{"formula": "Ga2Ni3Ba (001) surface", "sg": "#2", "case": "13.9-Å-thick slab", "xc": "r²SCAN", "average nearest-neighbor distance [angstrom]": 2.496, "separation of the film's two opposite outermost atomic planes [angstrom]": 11.28, "minimum atomic pair distance r_min [angstrom]": 2.300}
{"formula": "Al2Cr2V3 (11-20) surface", "sg": "#166", "case": "10.5-Å-thick slab", "xc": "r²SCAN", "remark": "doubtful", "average nearest-neighbor distance [angstrom]": 2.518, "separation of the film's two opposite outermost atomic planes [angstrom]": 8.547, "minimum atomic pair distance r_min [angstrom]": 2.440}
{"formula": "Zn4Pt5Zr (110) surface", "sg": "#123", "case": "6.1-Å-thick slab", "xc": "r²SCAN", "average nearest-neighbor distance [angstrom]": 2.648, "separation of the film's two opposite outermost atomic planes [angstrom]": 4.959, "minimum atomic pair distance r_min [angstrom]": 2.569}
{"formula": "U2RhC2", "sg": "I4/mmm", "case": "(001) surface, 18.5 Å film", "xc": "GGA-PBEsol", "average nearest-neighbor distance [angstrom]": 2.202, "separation of the film's two opposite outermost atomic planes [angstrom]": 16.61, "minimum atomic pair distance r_min [angstrom]": 2.111}
{"formula": "Pd2CoHf6 (010) surface", "sg": "#38", "case": "20.6-Å-thick slab", "xc": "r²SCAN", "average nearest-neighbor distance [angstrom]": 2.652, "separation of the film's two opposite outermost atomic planes [angstrom]": 18.70, "minimum atomic pair distance r_min [angstrom]": 2.510}
{"formula": "Bi2U (100) surface", "sg": "#129", "case": "8.8-Å-thick slab", "xc": "GGA-PBEsol", "remark": "not the ground state", "average nearest-neighbor distance [angstrom]": 3.113, "separation of the film's two opposite outermost atomic planes [angstrom]": 7.672, "minimum atomic pair distance r_min [angstrom]": 3.067}
{"formula": "RbCuFCl2", "sg": "I4/mcm", "case": "(100) surface, 10.9 Å film", "xc": "r²SCAN", "average nearest-neighbor distance [angstrom]": 2.320, "separation of the film's two opposite outermost atomic planes [angstrom]": 10.43, "minimum atomic pair distance r_min [angstrom]": 1.950}
{"formula": "Cu8Se (100) surface", "sg": "#139", "case": "11.7-Å-thick slab", "xc": "r²SCAN", "average nearest-neighbor distance [angstrom]": 2.449, "separation of the film's two opposite outermost atomic planes [angstrom]": 11.77, "minimum atomic pair distance r_min [angstrom]": 2.354}